Simulation summary

SrAl2Te4 in P4/nbm, #125, (110) biaxial strain, ε∥ = -3%, ε⊥ = 0 by LDA → strain energy Es 17.51 meV atom⁻¹, mean biaxial stress (tension positive) -3.031 GPa
In3AlP3Sb in R3m, #160, +1.12% [0001]/[11-20] shear strain by GGA-PBEsol → strain energy Es 0.251 meV atom⁻¹, shear stress 0.277 GPa
Ag2TeI4 in I4/m, +1.6% biaxial strain in the (100) plane by GGA-PBEsol → strain energy Es 1.516 meV atom⁻¹, mean biaxial stress (tension positive) 0.425 GPa
orthorhombic tridymite (SiO2) in C222_1, #20, under uniaxial strain of +1.6% in the [100] direction by PET-OMAD-S+D3(BJ) (machine-learned potential) → strain energy Es 0.570 meV atom⁻¹, tension-positive uniaxial stress 0.799 GPa